* Ag3Cu2Al3 in P3m1, #156, neutral Cu_Al center (next to 3 Ag and 9 Al), 32-atom supercell, elemental reference states: WC (remark: doubtful: it includes the strain energy of another functional's geometry) E_f -0.12 eV
* Sc2Zn3Al in P63/mmc: GGA-PBEsol B0 93 GPa